tetragonal CdHg4SSe4 (100) (I-4m2) (6.4 Å slab) was studied in HISS, where its electron affinity (EA) equals 4.29 eV. Within r2SCAN, Ti2Ni9Sb (P4/mmm) is found to have a lattice parameter along the a axis of 3.618 Å and a unit-cell edge length c of 10.81 Å.